{"compound": "(101)-oriented alpha-cristobalite SiO2 with 4.9 Q3 Si-OH surface sites per nm²", "system": "band of the Si-O stretch of OH bonded to In and Si (mixed with the motion of the slab's own bonds; one mode per cell) at the reacting site before the step In-O-H* + HfCl4 → In-O-HfCl3* + HCl (earlier: InMe3 binds at O-H and loses Me as CH4, then H2O replaces the grafted group's Me with OH, releasing CH4 (twice)), 1.6 nm² cell", "method": "DFT (PBEsol)", "mean length of the stretching bonds [Å]": 1.686}